DFT results

## InCsS2 (#166)
HSE results
calculated lowest direct bandgap: 3.127 eV

## Al3GaBAs5 (#160), -0.75% biaxial strain in the (0001) plane
HSE results
calculated lowest direct bandgap: 1.026 eV
strain energy per atom: 1.314 meV/atom
mean in-plane normal stress in the tension-positive convention: -1.342 GPa

## InScY2N4 (#65), at 2 GPa
GGA-PBEsol results
calculated lowest direct bandgap: 0.745 eV

## YKO2 (#194)
WC results
calculated lowest direct bandgap: 4.175 eV